Within vdW-DF-cx, a two-dimensional crystal of FeCd2O6 (remark: doubtful: the run may have ended in a false, metastable or unconverged electronic or spin state) is found to have a work function φ of 7.89 eV.
A sheet of VPt2Se6 was studied in PBEsol, where its work function φ equals 5.29 eV.
A two-dimensional crystal of Hf2S2SeTe (ε_biax = +1.2% in plane) was studied in PBEsol, where its work function φ equals 4.94 eV.
Within PBEsol, a sheet of Mo2Ta2Se3Te5 (remark: doubtful) is found to have a work function φ of 4.73 eV.
A two-dimensional crystal of TiSe2 was studied in PBE (remark: doubtful), where its work function φ equals 5.41 eV.
A two-dimensional crystal of VHfSe4 was studied in PBE, where its work function φ equals 5.31 eV.
Within PBEsol, a two-dimensional crystal of CrAsS4 (ε_biax = +2.25% in plane) (remark: not the ground state) is found to have a work function φ of 5.86 eV.
Within PW91, a sheet of ZrVSe2Te2 (+0.8% biaxial strain in its plane) (remark: doubtful) is found to have a work function φ of 4.85 eV.
Within r2SCAN, a two-dimensional crystal of NbSSe (ε_biax = +1.5% in plane) (remark: doubtful) is found to have a work function φ of 5.80 eV.
Within PBE, a sheet of VSe2 is found to have a work function φ of 5.01 eV.
Within PBEsol, a two-dimensional crystal of MoTaTe4 is found to have a work function φ of 5.00 eV.
A two-dimensional crystal of GaAgSSe (same cell size and shape as InGaSSe) was studied in HSEsol (remark: doubtful: this k-mesh is coarse for a metal), where its work function φ equals 5.59 eV.
Within PBE, a sheet of HfSnS2Se2 (-1.5% biaxial strain in its plane) (remark: doubtful) is found to have a work function φ of 5.90 eV.
A sheet of TaSe2 was studied in PBEsol, where its work function φ equals 4.70 eV.
A sheet of GeSe2 was studied in PBE+D3(BJ), where its work function φ equals 5.54 eV.
Within revPBE, a two-dimensional crystal of CuO (uniaxial strain of +1.2% in the sheet plane, transverse to the shortest primitive vector) is found to have a work function φ of 4.66 eV.